First-principles data

| crystal | space group | system | functional | remark | result |
|---|---|---|---|---|---|
| monoclinic hafnium dioxide | - | N at the O position next to Y at the Hf position, charge -1, spin 1/2, on the O site with 4 Hf at a mean 2.20 Å, about C1 symmetry, nucleus: O with 4 Hf at 2.12 to 2.30 Å, 2.6 Å from the atom with the most spin | HSE | this charge is never the stable one | isotropic hyperfine interaction with the oxygen-17 nucleus -13.0 MHz; axial component of the ¹⁷O hyperfine tensor, (A∥ − A_iso)/2 -5.24 MHz; oxygen-17 quadrupole coupling constant (QCC) -0.76 MHz; EFG asymmetry parameter η 0.83; site spin magnetisation (Voronoi-cell integration) 0.029 electrons; l = 0 projected spin population in the atom's PAW sphere 0.002 electrons |
| α-aluminium oxide | R-3c | Si at the Al position next to Si at the Al position, charge +1, spin 1/2, about C1 symmetry, nucleus: O with 3 Al at 1.80 to 1.91 Å, 2.3 Å from the atom with the most spin | DD-PBE0 on HSE06 geometries | this charge is never the stable one | isotropic hyperfine interaction with the oxygen-17 nucleus -94.5 MHz; axial component of the ¹⁷O hyperfine tensor, (A∥ − A_iso)/2 -11.8 MHz; oxygen-17 quadrupole coupling constant (QCC) 2.26 MHz; site spin magnetisation (Voronoi-cell integration) 0.084 electrons |
| m-zirconium oxide | - | Ir at the Zr position, charge +2, spin 3/2, about C1 symmetry, nucleus: O with 1 Ir at 1.98 Å and 3 Zr at 2.23 to 2.42 Å, 1.98 Å from the atom with the most spin | r²SCAN on HSE06 geometries | in a test radical the isotropic part was over 25% off the all-electron value | isotropic hyperfine interaction with the oxygen-17 nucleus -7.07 MHz; axial component of the ¹⁷O hyperfine tensor, (A∥ − A_iso)/2 4.33 MHz |